Compound, System, Method, Remark, Interatomic distance between bonded O and C atoms [Å], d(H···A) of the H-bond accepted from O [Å], Height h above the top non-H atom of the adsorbate-free slab [Å]
α-cristobalite SiO2(101) surface with 2.4 OSi(CH3)3 and 2.4 OH groups per nm², "O atom (in a molecule with no bond to the surface; bonded to C; accepting an H bond from O) of intact adsorbed EtCOOH, coverage = 0.61/nm2", r2SCAN+rVV10, "one of several forms of this termination; at best metastable, as a reacted form is lower", 1.22, 1.74, -1.7